First-principles data

monoclinic CClO$_2$Pb in No. 12 was studied in TPSSh, where its calculated band gap equals 3.95 eV.

tetragonal In$_4$SbSn in No. 123 was studied in HSE06, where its calculated band gap equals 0.00 eV.

Within HSE06, Ta3Zn in Pm-3n is found to have a calculated band gap of 0.00 eV.

Within HSE06, L12 CoNi$_3$ in No. 221 (+2.4% biaxial strain in (001), no Poisson relaxation) is found to have a calculated band gap of 0.00 eV.